{"compound": "β-Ga2O3", "system": "indium-calcium pair (In_Ga–Ca_Ga), charge 0, spin 1/2, on the Ga site with 6 O at a mean 2.00 Å and the Ga site with 6 O at a mean 2.00 Å, about C1 symmetry, nucleus: Ga with 6 O at 1.93 to 2.06 Å, 2.06 Å from the atom with the most spin", "method": "DD-PBE0 on HSE06 geometries", "remark": "the isotropic part lacks core polarization", "isotropic ⁶⁹Ga hyperfine coupling a [MHz]": -44.1, "axial ⁶⁹Ga hyperfine coupling b (A∥ = a + 2b) [MHz]": -0.50}
{"compound": "WO2Cl2* → WOCl2* + O* on Si-terminated tetragonal WSi2(112) with 14.5 preadsorbed Si atoms/nm²", "system": "in-plane cell area 1.24 nm²", "method": "harmonic transition-state theory on rev-vdW-DF2", "remark": "this method missed its lab check on clean surfaces' barriers; the saddle has no imaginary mode on a rigid slab; the search may have missed a lower arrangement of the layer; the saddle is mainly another motion than the bond's breaking; may be too fast, as any rise to the separated fragments isn't counted", "log10 of the reaction probability per collision from the gas (300 °C)": 0.0}
{"compound": "fluorinated m-HfO2(001) with 7.6 bridging F/nm²", "system": "F atom (in ClF2; bonded to Cl; F-Cl 1.65 Å) of reacted ClF3 (split into ClF2 (on O) and F (on Hf)), surface coverage 0.95 nm⁻²", "method": "r2SCAN ΔSCF on r2SCAN+rVV10 geometries", "remark": "its lab check passed, but had no case like this; one of several forms of this termination; the surface is metastable, as it has a lower form; other products may be lower; less sure, as electrons probably drifted into a level that the hole pulls down", "core-level F 1s binding energy (from the vacuum level of the adsorbate-free surface, calibrated to one measured line) [eV]": 692.57}
{"compound": "gaseous carbon monoxide (CO)", "system": "C atom (bonded to O), one molecule in free space", "method": "all-electron r2SCAN ΔSCF on r2SCAN+rVV10 geometries", "core-level C 1s binding-energy shift (relative to C bonded to 4 H in gaseous CH4) [eV]": 5.52}